Crystal, Symmetry, System, Theory, Result
D019 YAl₃, -, "Sn_Al defect, substitution level 1/18", PBEsol, cell parameter a 6.257 Å; c-axis lattice parameter 4.600 Å; average distance from the dopant site to its 12 nearest neighbors 3.046 Å; per-atom volume change ΔV/V0 1.418 %
ordered Si₀.₈₇₅Ge₀.₁₂₅, R3, "Sb_Ge defect, substitution level 1/4", r²SCAN, cell parameter a 9.504 Å; c-axis lattice parameter 5.784 Å; average distance from the dopant site to its 4 nearest neighbors 2.608 Å; per-atom volume change ΔV/V0 1.357 %
C15 HfW₂, -, "Y_Hf defect, substitution level 1/8", r²SCAN, cell parameter a 7.615 Å; average distance from the dopant site to its 16 nearest neighbors 3.213 Å; per-atom volume change ΔV/V0 1.118 %
HfS3, P21/m, "V substituting for Hf, under +1.5% of biaxial strain in the (001) plane, 1 in 8", PBE+D3(BJ), cell parameter a 5.121 Å; lattice constant b 3.626 Å; c-axis lattice parameter 8.757 Å; average distance from the dopant site to its 8 nearest neighbors 2.514 Å; per-atom volume change ΔV/V0 -0.548 %
Ta2NbGe6, C222, -, PBEsol, cell parameter a 4.940 Å; lattice constant b 8.560 Å; c-axis lattice parameter 6.743 Å; density ρ 10.37 g cm⁻³; mean nearest-neighbour distance 2.655 Å; smallest interatomic separation 2.649 Å
Li₃Cl₂Br, Immm, -, PBEsol, cell parameter a 3.662 Å; lattice constant b 5.197 Å; c-axis lattice parameter 10.99 Å; density ρ 2.724 g cm⁻³; mean nearest-neighbour distance 2.534 Å; average nearest-neighbor distance around Li (CN = 6) 2.594 Å
Pt3CuAl4, R3, "Sn substituting for Al (next to 1 Cu and 6 Pt), 12.5% Sn", r²SCAN, cell parameter a 6.931 Å; c-axis lattice parameter 8.542 Å; average distance from the dopant site to its 7 nearest neighbors 2.706 Å; per-atom volume change ΔV/V0 3.861 %
MgCd₂S₃, Pmn2₁, "Sb_S defect (next to 4 Cd), doped with 16.7% antimony", r²SCAN, cell parameter a 3.960 Å; lattice constant b 12.62 Å; c-axis lattice parameter 6.127 Å; average distance from the dopant site to its 4 nearest neighbors 2.815 Å; per-atom volume change ΔV/V0 4.408 %